orthorhombic La2OSe2(001) surface (Pnma), outermost layer Se, subsurface La, La, O, Se and Se, from the bulk band edges by HSE06 hybrid DFT -> electron affinity 3.73 eV
cubic Ba2PtZrO6 (Fm-3m), point defect O(i) by HSE06 hybrid DFT (remark: further charges may be stable) -> (0/−2) transition level above the valence band 2.70 eV, (0/−2) transition level below the conduction band 0.61 eV
tetragonal Sr2BiGaO6(001) surface (I4/m), outermost layer BiGaO4, subsurface Sr2O2, from the bulk band edges by r2SCAN meta-GGA -> ionization potential 6.25 eV
orthorhombic LiBiO2 (Ibam) by r²SCAN+rVV10 -> single-layer thickness (outermost atoms, center to center) 5.89 Å, d_interlayer (bulk) 9.07 Å, min. interlayer contact length 3.17 Å
half-Heusler HfPdSn (F-43m), (100) surface, ending in HfSn over Pd, from the bulk band edges by r2SCAN meta-GGA -> electron affinity 3.82 eV
monoclinic Ca2CdI6 (C2/m) by r²SCAN+rVV10 -> minimum Cd–I interatomic distance 3.02 Å, minimum Ca–I interatomic distance 3.11 Å
BiCuPtS3 (P212121), Pt on Cu's site, in the growth that favours it most by r²SCAN with HSE06 band edges (remark: further charges may be stable) -> formation energy (charge -1, Fermi level at VBM) 2.21 eV
monoclinic BaCF(001) surface (C2/m), outermost layer F, subsurface Ba by r2SCAN meta-GGA -> half the trace of the surface stress tensor (tensile positive) 1.0 N/m
rutile GeO2 (P42/mnm), As on Ge's site next to N on O's site by PBE0 (remark: As_Ge–N_O(+4) has rearranged away from the named sites; As_Ge–N_O(+4) may not be converged) -> (+4/+1) transition level above the valence band 0.62 eV
monoclinic Na2Pr4O2Cl9(001) surface (P2_1/m), outermost layer Cl, subsurface 2 Na, from the bulk band edges by r2SCAN meta-GGA (remark: 4f levels left out) -> electron affinity 1.57 eV
cubic ThRu4P12(110) surface (Im-3), outermost layer half a plane of P, subsurface P, from the bulk band edges by HSE06 hybrid DFT -> electron affinity 4.63 eV
orthorhombic Mg2CdS3 (Fdd2), point defect Sm(Cd), in the growth that favours it most by r²SCAN with HSE06 band edges (remark: further charges may be stable) -> formation energy (EF = Eg/2) 0.64 eV
rhombohedral Rh3PdIn4(10-11) surface (R-3m), outermost layer Pd, subsurface In and, on the other side, outermost layer In, subsurface Rh, In, Rh, In and Rh by r2SCAN meta-GGA -> surface energy γ̄ (mean of top and bottom surfaces) 1.38 J/m², tensile surface stress averaged over both faces and all in-plane directions 1.7 N/m
BaFe2OS2 (Pmmn), neutral S vacancy, S-rich by r2SCAN meta-GGA -> formation energy 3.85 eV
cubic Ru2NbIn(111) surface (Fm-3m), outermost layer half a plane of Ru, subsurface Nb by r2SCAN meta-GGA -> work function φ 3.95 eV
Ag2HgGeS4 (Pc), Hg on Ge's site, in the growth that favours it most by r²SCAN with HSE06 band edges -> formation energy (charge +2, Fermi level at VBM) 2.05 eV, formation energy (charge +1, Fermi level at VBM) 1.72 eV, formation energy (charge 0, Fermi level at VBM) 1.64 eV, formation energy (charge -1, Fermi level at VBM) 2.95 eV, formation energy (charge -2, Fermi level at VBM) 3.47 eV
La5B2N6 (C2/m), (010) surface, ending in La5B2N6 over La5B2N6 by r2SCAN meta-GGA -> work function φ 2.54 eV
NbS3-I (P-1), Se on S's site, site 2i at 0.38 0.38 0.19, in the growth that favours it most by r²SCAN+rVV10 with HSE06 band edges (remark: further charges may be stable) -> formation energy (EF = Eg/2) 0.19 eV
tetragonal Ag2BeSnSe4(001) surface (I-42m), outermost layer half a plane of Ag, subsurface 2 Se by r²SCAN+rVV10 -> half the trace of the surface stress tensor (tensile positive) -0.7 N/m
orthorhombic PbZrO3 (Pbam), point defect Bi(Pb), site 4h at 0.19 0.12 0.5 by r²SCAN with HSE06 band edges -> unpaired electron number in the q = +1 state 0.00, unpaired electron number in the q = 0 state 1, unpaired electron number in the q = -1 state 0.00, unpaired electron number in the q = -3 state 0.00
orthorhombic SrMgGe (Pnma), point defect La(Sr) by r²SCAN with HSE06 band edges (remark: further charges may be stable) -> (+1/0) donor level above the valence band 0.39 eV, (+1/0) donor level below the conduction band 0.01 eV
Ni2SiO4 (Pnma), (100) surface, ending in Ni over 2 O, from the bulk band edges by r²SCAN+U -> ionization potential 5.72 eV
rhombohedral GeSbTe3(0001) surface (R-3), outermost layer 3 Te, subsurface Ge by r²SCAN+rVV10 -> energy per unit area to cleave the crystal 19.3 meV/Å^2, half the trace of the surface stress tensor (tensile positive) 0.1 N/m
tetragonal CaIr2Si2(001) surface (I4/mmm), outermost layer half a plane of Ca, subsurface Si by r2SCAN meta-GGA -> half the trace of the surface stress tensor (tensile positive) 0.4 N/m